Simulation summary

Q: What does HSE06 hybrid DFT give for a neutral Sc-on-Rh antisite (site 1 of 3) in La2ScRh4P3 (P-4m2) (30-atom cell, from the pure elements) (remark: doubtful: it includes the strain energy of another functional's geometry)?
A: The defect formation energy is 0.26 eV.

Task: estimate the PET-OMat-S (machine-learned potential) result for Mn2Ga2Sn (P-3m1, no. 164).
Answer: bulk modulus 86 GPa

Task: estimate the r2SCAN meta-GGA result for Cd substituting for Ag (next to 12 Ag) in Ag3Cu2 (P4/mmm) (1 in 24).
Answer: substitution energy -0.24 eV

Q: What does HSEsol give for Ni5SiSe2 (I4/mmm, no. 139)?
A: The calculated band gap is 0.00 eV.

Task: estimate the r2SCAN meta-GGA result for the (110) face of ordered Hf0.8Zr0.2C (I4/m, no. 87) (5.2 Å film).
Answer: work function 3.70 eV

Q: What does DFT-LDA give for Cs4Mg2Cd2SbAs3 (Fmm2, no. 42)?
A: The energy of formation is -0.67 eV per atom.

Task: estimate the HSE06 hybrid DFT result for Zr4PtAg (P4/mmm, no. 123) (remark: doubtful: it includes the strain energy of another functional's geometry).
Answer: energy of formation -0.46 eV per atom

Task: estimate the r2SCAN meta-GGA result for a Na-on-Sc substitution in thortveitite (Sc2Si2O7) (1 out of 6).
Answer: lattice constant a 6.536 Å, lattice constant b 8.627 Å, lattice constant c 4.722 Å, mean distance from the doped site to its 6 nearest neighbours 2.452 Å and change in volume per atom 2.661 %

Q: What does r2SCAN meta-GGA give for Al substituting for Fe in Sc2FePt (Fm-3m) (1 in 8) (remark: doubtful)?
A: The net spin moment of the cell is 3.966 μB.

Task: estimate the r2SCAN meta-GGA result for a neutral copper-on-cobalt antisite (Cu_{Co}) in Y5Co2Cu (Fmmm, no. 69) (32-atom cell, from the pure elements).
Answer: defect formation energy -0.08 eV

Q: What does HSE06 hybrid DFT give for the (001) face of Sc3SeS2 (Immm, no. 71) (16.7 Å film)?
A: The density of states within about 0.2 eV of the Fermi level is 0.499 states/eV per atom.

Q: What does DFT (PBEsol) give for a rhodium dopant on a niobium site (Rh_{Nb}) in Nb3Se4 (P6_3/m, no. 176) (16.7% Rh)?
A: The density of states within about 0.4 eV of the Fermi level is 0.502 states/eV per atom.

Task: estimate the BLYP result for SrIr2Si2 (P4/nmm, no. 129) (remark: doubtful: it includes the strain energy of another functional's geometry).
Answer: energy of formation -0.79 eV per atom

Task: estimate the SevenNet-l3i5 (machine-learned potential) result for a silicon dopant on a palladium site (Si_{Pd}) in TaPd2 (Immm, no. 71) (1 in 18).
Answer: substitution energy 0.05 eV

Q: What does optB88-vdW give for Sc6BiSe3 (P2_1/m, no. 11) (remark: doubtful: it includes the strain energy of another functional's geometry)?
A: The energy of formation is -1.12 eV per atom.

Q: What does HSE06 hybrid DFT give for HfTiIr2Ni4Ge4 (I4mm, no. 107)?
A: The density of states within about 0.4 eV of the Fermi level is 0.539 states/eV per atom.

Q: What does HSE06 hybrid DFT give for Y2Pd5SiGe (P4mm) (remark: doubtful: it includes the strain energy of another functional's geometry)?
A: The energy of mixing from Y2Pd5Si2 and Y2Pd5Ge2 in the P4/mmm structure is -1.297 meV/atom.

Task: estimate the SevenNet-0 (machine-learned potential) result for a neutral hafnium vacancy defect (Vac_{Hf}) (6-fold site) in Hf3C2Si (P6_3/mmc, no. 194) (36-atom cell, from the pure elements).
Answer: defect formation energy 6.51 eV

Q: What does DFT (PBEsol) give for the (11-20) face of LiSnBr3 (R3c, no. 161) (10.8 Å film)?
A: The calculated band gap is 2.56 eV.

Task: estimate the TASK result for K2BF6 (Cm, no. 8).
Answer: calculated band gap 0.00 eV

Q: What does DFT (PBEsol) give for the (110) face of HfZr3VN5 (I4mm, no. 107) (9.0 Å film) (remark: not the ground state)?
A: The work function is 2.37 eV.

Q: What does PET-OMat-S (machine-learned potential) give for Hg3CdSeSTe2 (Pm, no. 6)?
A: The shear modulus (Hill average) is 13.16 GPa, the Young's modulus (Hill average) is 35.44 GPa, the highest zone-centre vibration of the computed cell is 230.3 cm⁻¹, the energy of mixing from Hg3CdSe2Te2 and Hg3CdS2Te2 in the R3m structure is -0.542 meV/atom, the Poisson's ratio (Hill average) is 0.347 and the longitudinal speed of sound in a polycrystal is 2.857 km/s.

Task: estimate the r2SCAN meta-GGA result for a neutral Au-on-Al antisite (5-fold site) in La2Pd4AuAl3 (P-4m2) (40-atom cell, from the pure elements).
Answer: defect formation energy 0.18 eV

Q: What does DFT (PBEsol) give for Rh3GeBi2 (Cmc2_1, no. 36)?
A: The density of states within about 0.4 eV of the Fermi level is 0.530 states/eV per atom.

Task: estimate the PET-OMat-S (machine-learned potential) result for the (100) face of TiPdAu2 (Pmmn, no. 59) (7.0 Å film).
Answer: surface energy 1.25 J/m²

Q: What does HSE06 hybrid DFT give for neutral interstitial hydrogen (H_{i}) in HfZrAs2S2 (C2, no. 5) (30-atom cell)?
A: The density of states within about 0.4 eV of the Fermi level is 0.102 states/eV per atom.

Q: What does DFT (PBEsol) give for a neutral lanthanum vacancy defect (Vac_{La}) (7-fold site) in La3Pt3Ge (P-1, no. 2) (28-atom cell)?
A: The density of states within about 0.4 eV of the Fermi level is 0.688 states/eV per atom.

Q: What does DFT-LDA give for the (100) face of ZrCuSi2 (P4/nmm, no. 129) (3.7 Å film) (remark: doubtful: it includes the strain energy of another functional's geometry)?
A: The surface energy is 1.99 J/m².

Q: What does DFT-LDA give for the (11-20) surface of Ca2Cu3 (P-3m1) (8.2 Å film)?
A: The density of states within about 0.2 eV of the Fermi level is 0.588 states/eV per atom.

Q: What does HSE06+D3(BJ) give for a neutral phosphorus vacancy defect (Vac_{P}) in CaP2O4H4 (C2/c, no. 15) (44-atom cell) (remark: doubtful)?
A: The calculated widest gap near the Fermi level is 2.822 eV.

Task: estimate the r2SCAN meta-GGA result for Sn substituting for Co in Rb2AgCoCl6 (Fm-3m) (1 in 4).
Answer: lattice constant a 10.11 Å, mean distance from the doped site to its 6 nearest neighbours 2.443 Å and change in volume per atom 6.576 %

Task: estimate the HSEsol result for the (100) face of barium cobaltite (Cmcm, no. 63) (11.4 Å film).
Answer: net moment 0.60 μB per atom